- trigonal GaZn₂Cu₃ in P-3m1, trigonal: DFT (r2SCAN) V/N 12.6 Å³/atom
- rhombohedral Ir₃FeO₆ in R3, rhombohedral: r²SCAN+U enthalpy of formation -0.85 eV per atom
- trigonal Ir₃Rh₂AgAs₄Te₈ in P-3, trigonal: r²SCAN+rVV10 net magnetic moment μ 0.00 μB/atom
- trigonal Cd₂MgP₂ in P3m1, trigonal: r²SCAN+rVV10 mass density 4.72 g/cm^3, energy of cohesion 2.58 eV per atom
- cubic CdTi₃N in Pm-3m, cubic: DFT (r2SCAN) root-mean-square band velocity at E_F 2.43 10⁵ m/s, ω_p,a 2.58 eV, ħω_p,b 2.58 eV, plasma frequency ω_p along c 2.58 eV
- triclinic B₂P₂H₇F₃(101) surface in P1, triclinic: r²SCAN+rVV10 surface formation energy 0.15 J/m2
- Pt2Au4Ga in P4/mmm: DFT (r2SCAN) root-mean-square band velocity at E_F 12.07 10⁵ m/s, ω_p,a 7.16 eV, ħω_p,b 7.16 eV, plasma frequency ω_p along c 8.50 eV
- orthorhombic MgCr₂O₉P₂ in Pnma, orthorhombic: r²SCAN+DMFT at 600 K with no U on the anions optical absorption edge of the insulator at α = 5 μm⁻¹ from dynamical mean-field theory 3.5 eV, DMFT solar absorptance of an insulating film 200 nm thick 8 %, absorption coefficient at a wavelength of 633 nm from dynamical mean-field theory 0.0 per μm, DMFT-calculated reflectivity R at λ = 633 nm 10 %, calculated paramagnetic bandgap E_g in the dynamical mean-field theory optics calculation 2.0 eV
- Li2TaNbO4 in Pmma: r²SCAN+rVV10 enthalpy of formation -2.59 eV per atom
- orthorhombic Cu₃GeS₄ in Pmn2₁, orthorhombic: r²SCAN+rVV10, with independent particles k_film(193 nm) 1.64, optical constant n of the film at a wavelength of 193 nm 2.30
- trigonal ScYPo₂ in P-3m1, trigonal: DFT (r2SCAN) root-mean-square band velocity at E_F 3.80 10⁵ m/s, ω_p,a 2.23 eV, ħω_p,b 2.23 eV, plasma frequency ω_p along c 3.68 eV
- monoclinic BaB₆O₄N₄ in C2/c, monoclinic, temperature: 300: DFT (r2SCAN) four-phonon (4ph) share of scattering among the phonons responsible for heat transport at 300 K from the Peierls–Boltzmann equation in r2SCAN 23.4 %, phonon mean free path at 50% cumulative lattice thermal conductivity at 300 K (BTE, r2SCAN) 9.0 nm
- rhombohedral ZrHf₂ScC₄ in R-3m, rhombohedral, spin-orbit: if heavy: the Boltzmann equation for a metal (on r²SCAN's electron-phonon coupling, with PBEsol's spin-orbit correction) phonon-limited electrical resistivity at 300 K 11.39 μΩ cm, ρ_ph(300 K) along the best-conducting direction (r2SCAN, SOC-corrected where applicable) 10.03 μΩ cm, maximum-to-minimum directional resistivity ratio from r2SCAN with any spin-orbit coupling correction 1.56, r2SCAN electron mean free path at 300 K, including any spin-orbit correction 14.3 nm, electron transport relaxation time τ_tr at 300 K (Drude model, r2SCAN, incl. any SOC correction) 22.3 fs, r2SCAN resistivity of a square wire of width 8 nm at 300 K, including any spin-orbit correction 27.0 μΩ cm
- Pb8Ti8O23 in Pm, (10-2) surface: r²SCAN+U (remark: may be polar) surface formation energy 0.90 J/m2
- orthorhombic B₂S₃ in Imm2, orthorhombic, temperature: 300: DFT (r2SCAN) phonon thermal conductivity κ_ph in the direction where it is highest, from the Boltzmann equation with r2SCAN at 300 K 74.50 W/m·K, average lattice thermal conductivity κ_L at 300 K without isotope scattering (Boltzmann transport equation, r2SCAN) 55.29 W/m·K, four-phonon (4ph) share of scattering among the phonons responsible for heat transport at 300 K from the Peierls–Boltzmann equation in r2SCAN 2.2 %, phonon mean free path at 50% cumulative lattice thermal conductivity at 300 K (BTE, r2SCAN) 72.5 nm, a-axis lattice thermal conductivity at 300 K (r2SCAN, phonon BTE) 74.50 W/m·K, b-axis lattice thermal conductivity at 300 K from the Boltzmann transport equation with r2SCAN 44.00 W/m·K
- trigonal SbS in P-3m1, trigonal, temperature: 300, doping: 20: scattering in proportion to the density of states in r²SCAN with spin-orbit coupling Seebeck coefficient α with DOS-proportional scattering at an n-type carrier density of 10²⁰ cm⁻³ and 300 K -53 μV K⁻¹, Seebeck coefficient α at 300 K for 10²⁰ cm⁻³ hole doping with relaxation time τ ∝ 1/DOS -67 μV K⁻¹
- trigonal Ti₆ON in P-31c, trigonal: DFT (r2SCAN) intermediate principal plasma energy normalized to the largest 0.52, flat-surface solar absorptance 45 %, T_vis (daylight, 200 nm thick film) 0.00 %, plasmonic figure of merit −ε′/ε″ at 555 nm 0.00, optical reflectance for 555 nm light 51 %, absolute reflectance anisotropy between polarizations at 555 nm 1 points
- thiospinel Rh₂CoS₄(211) surface: r²SCAN+rVV10 surface formation energy 1.49 J/m2
- tetragonal Be₃ZnTe₄ in I-42m, tetragonal: DFT (r2SCAN) bulk elastic modulus 57 GPa
- Be4GeSi in Cmmm: SCAN mass density 2.58 g/cm^3, density of states at the Fermi level 0.10 per eV per atom
- triclinic GaLuCs₂O₄ in P1, triclinic: r²SCANh V/N 21.8 Å³/atom
- orthorhombic TiPt₂O₆ in Pmn2₁, orthorhombic: Boltzmann equation in r²SCAN+U off-diagonal share of the phonon thermal conductivity at 300 K in an r2SCAN+U BTE calculation 3.15 %, κ_lat anisotropy ratio (max/min) at 300 K from BTE calculations using r2SCAN with a Hubbard U correction 2.98, minimum over directions of the lattice thermal conductivity κ_l at 300 K from Boltzmann transport using r2SCAN with a Hubbard U correction 7.57 W/m·K, mean phonon Γ/ω at 300 K (r2SCAN+U BTE) 2.16 %, directionally averaged κ_L at 300 K (BTE, r2SCAN+U) 13.58 W/m·K
- ZnBeSe2 in R3m, (11-20) surface: r²SCAN+rVV10 VBM depth below vacuum 5.99 eV
- chalcopyrite GaAgS₂ in I-42d, tetragonal, gap: HSE06, wavelength: 193, period: 100, width: 30, height: 150: Meep, on r²SCAN with the gap of HSE06 extinction ratio of the wire-grid polarizer at 193 nm 35.5 dB, WGP transmittance T at λ = 193 nm 24 %
- orthorhombic SnAlF₅ in P2₁2₁2₁, orthorhombic: r²SCAN0 enthalpy of formation -3.30 eV per atom
- cubic Hf₂LiS₄ in Fd-3m, cubic: r²SCAN+rVV10 V/N 20.4 Å³/atom
- monoclinic GeWO₄ in C2/m, monoclinic: hybrid DFT (HSE06) calculated band gap 1.07 eV
- MgZnS2 in Cmmm: hybrid DFT (HSE06) calculated smallest direct gap 3.76 eV, mass density 2.85 g/cm^3, E_hull (compound itself excluded from the hull) 51 meV per atom
- BaSnP2S6 in P21, (10-1) surface: DFT (r2SCAN) VBM depth below vacuum 5.88 eV
- cubic La₄As₃ in I-43d, cubic: isotropic Eliashberg theory in r²SCAN T_c (iso. Eliashberg, r2SCAN) 5.4 K [experiment: superconducting temperature 0.65 K (anti-Th3P4 type)]
- tetragonal GaHg₂AgS₄ in I-42m, tetragonal: r²SCAN+rVV10 V/N 23.4 Å³/atom
- rhombohedral V₃Zn₃Na₄O₁₂Cl in R3c, rhombohedral: r²SCAN, static, by perturbation theory maximum static SHG coefficient for parallel polarizations 4.44 pm/V, static Kurtz–Perry effective NLO coefficient d_KP 2.42 pm/V